DFT results

When ψ-Au3In2 is calculated with RPA@r2SCAN, the E_form is -0.1 eV atom⁻¹. When Hf3Co in Cmcm is calculated with PBEsol, the E_form is -0.2 eV atom⁻¹. We ran rev-vdW-DF2 on SnSbSe in Pnna and found that its E_form is -0.1 eV atom⁻¹. When cubic perovskite rubidium lead trichloride is calculated with WC, the E_form is -1.6 eV atom⁻¹. We ran SevenNet-l3i5+D3(BJ) (machine-learned potential) on Bi5Sb3O14 in P-1 and found that its E_form is -1.3 eV atom⁻¹. When Ba2SrTa2O8 in R-3m is calculated with PBEsol, the E_form is -3.0 eV atom⁻¹. We ran revTPSS on vanadium(II) oxide (VO) in R-3m (starting from the R-3m structure) and found that its E_form is -1.7 eV atom⁻¹. Experiment gives VO (Fm-3m) a formation enthalpy of -431 kJ/mol (298 K). When LaAsO3 in R3m is calculated with HSE06, the E_form is -2.5 eV atom⁻¹. We ran PBEsol on La5Bi3 in P6_3/mcm and found that its E_form is -0.9 eV atom⁻¹. When Hf4TiSe8Te2 in P3m1 is calculated with PET-OMAD-S (machine-learned potential) (remark: doubtful: it includes the strain energy of another functional's geometry), the E_form is -1.2 eV atom⁻¹. When Al3In3Se2S4 in P1 is calculated with SOGGA, the E_form is -0.7 eV atom⁻¹. We ran HSE06 on Ca8Co in Fm-3m and found that its E_form is 0.2 eV atom⁻¹. We ran LDA on Ba2Ir3O8 in C2/m (remark: doubtful: it includes the strain energy of another functional's geometry) and found that its E_form is -1.9 eV atom⁻¹. When HfZr2SiO8 in Immm is calculated with r2SCAN, the E_form is -3.4 eV atom⁻¹. We ran rVV10 on TaMnPd6 in P4/mmm and found that its E_form is -0.4 eV atom⁻¹. When Fe2Pt3Ni2 in I4mm is calculated with r2SCAN (remark: doubtful: it includes the strain energy of another functional's geometry), the E_form is -0.2 eV atom⁻¹.